DFT results

compound & theory & remark & forward barrier from the local minimum just before the transition state [eV] & reverse barrier from the local minimum just after the transition state [eV] \\
\hline
the reaction cyclo[CH2CH2CH2CH2CH]* → cyclo[CH2CH2CH2CHCH]* + H* on β-Mo2N(001) & non-spin-polarized r²SCAN+rVV10//rev-vdW-DF2 & the same calculation in rev-vdW-DF2 missed its lab check; these minima needn't be the lowest & 0.245 & 0.798 \\
reaction CH$_2$CNH* → CH$_2$CN* + H* on TaSi$_2$(10$\bar{1}$2) & non-spin-polarized r²SCAN+rVV10//rev-vdW-DF2 & the same calculation in rev-vdW-DF2 missed its lab check; these minima needn't be the lowest & 1.333 & 0.702 \\